First-principles data

Task: estimate the r2SCAN result for Y<sub>2</sub>CoC (space group No. 63).
Answer: computed band-gap energy 0.00 eV

Q: What does r2SCAN give for the (10-10) surface of TiAs (space group P63/mmc) (slab: large)?
A: The hydrogen adsorption energy calculated with the r²SCAN functional is -0.61 eV.

Q: What does r2SCAN give for the TiNbAs (210) surface (space group No. 62)?
A: The r2SCAN energy change on adsorption of CH<sub>4</sub> without dissociation is -0.16 eV.

Q: What does r2SCAN give for Hf<sub>3</sub>Zr<sub>6</sub>N (space group No. 36)?
A: The K<sub>0</sub> is 111 GPa.

Task: estimate the HSE06 result for NaOCN (space group No. 160).
Answer: computed band-gap energy 6.00 eV

Task: estimate the r2SCAN result for the Li<sub>2</sub>ZnF<sub>4</sub> (40-1) surface (space group No. 12).
Answer: specific surface energy 0.41 J/m^2

Task: estimate the r2SCAN result for Zr3CuN (space group Cmcm).
Answer: heat of formation -0.95 eV/atom

Task: estimate the r2SCAN result for Pt<sub>12</sub>Si<sub>5</sub> (space group No. 87).
Answer: heat of formation -0.58 eV/atom

Experimentally, SiC (P63mc) has a density of 3.2 g/cm³ (4H). Experimentally, SiC (phase not stated) has a cohesive energy of 283 kcal/mol (heat of vaporization).
Q: What does r2SCAN give for 4H-SiC?
A: The volumetric mass density is 3.23 g cm⁻³, the energy above the lowest-energy combination of other phases is -294 meV/atom and the cohesive energy E<sub>c</sub> is 6.44 eV/atom.

Q: What does r2SCAN give for Cu<sub>6</sub>ScO<sub>8</sub> (space group No. 225)?
A: The K<sub>0</sub> is 152 GPa.

Task: estimate the the study of a defect (r2SCAN, against HSE06's band edges, with one trapped carrier's self-interaction removed) result for the point defect F<sub>i</sub> in Si(CN<sub>2</sub>)<sub>2</sub> (space group No. 224).
Answer: defect formation energy E<sub>f</sub> (E<sub>F</sub> at midgap, most favorable chemical potentials) 0.78 eV and interstitial formation energy at mid-gap (elemental reference) -2.78 eV

Task: estimate the r2SCAN+rVV10 result for the ZrN (10-10) surface (space group No. 187).
Answer: specific surface energy 1.31 J/m^2

Q: What does r2SCAN give for the YPd<sub>2</sub>Cu<sub>2</sub>Ag (112) surface (space group No. 44)?
A: The specific surface energy is 1.53 J/m^2.

Q: What does the study of doping limits (r2SCAN, against HSE06's band edges) give for PbZrO4 (space group P2/c)?
A: The E<sub>pin</sub>(p-type) − E<sub>VBM</sub> is 0.98 eV and the n-type dopability limit below the conduction-band minimum (CBM) is -0.01 eV.

Q: What does r2SCAN give for the (001) surface of SmTiO3Cl (space group C2/m)?
A: The specific surface energy is 0.35 J/m^2.

Q: What does r2SCAN give for Ca<sub>12</sub>V<sub>7</sub>TcO<sub>32</sub> (space group No. 1)?
A: The heat of formation is -3.00 eV/atom.

Q: What does r2SCAN give for MgMoN2 (space group P63/mmc)?
A: The volumetric mass density is 6.38 g cm⁻³, the energy above the lowest-energy combination of other phases is -217 meV/atom and the cohesive energy E<sub>c</sub> is 5.30 eV/atom.

Task: estimate the r2SCAN+rVV10 result for Pr<sub>4</sub>RuHg (space group No. 216).
Answer: Wulff shape elongation 1, equilibrium morphology flatness 1, average surface energy of the equilibrium crystal shape 1.14 J/m^2, formation energy E<sub>f</sub> of 5 nm NPs -0.080 eV/atom, Wulff shape sphericity Ψ 0.98 and area fraction of {100} facets in the Wulff shape 7.4 %

Q: What does r2SCAN give for Y<sub>2</sub>GaS (space group No. 63)?
A: The magnetization M is 0.00 Bohr magnetons per atom.

Task: estimate the r2SCAN+rVV10 result for the Th<sub>5</sub>As<sub>4</sub>Se (105) surface (space group No. 71).
Answer: work function Φ 3.07 eV

Task: estimate the r2SCAN+rVV10 result for orthorhombic Ta<sub>2</sub>NiSe<sub>5</sub>.
Answer: atomic volume 22.1 Å³/atom

Q: What does r2SCAN+U give for the LuCuO<sub>3</sub> (210) surface (space group No. 62)?
A: The specific surface energy is 1.36 J/m^2.

Task: estimate the r2SCAN result for ScAuIn (space group No. 216).
Answer: modulus of rigidity 21 GPa and Young's modulus E 59 GPa

Task: estimate the r2SCAN, against HSE06's band edges result for the point defect F<sub>i</sub> in rutile SnO<sub>2</sub>.
Answer: donor ionization energy ΔE<sub>D</sub> from the conduction band edge 0.99 eV, defect acceptor level above the valence band edge 1.85 eV and deepest defect transition level, from the nearer of the VBM and CBM 0.99 eV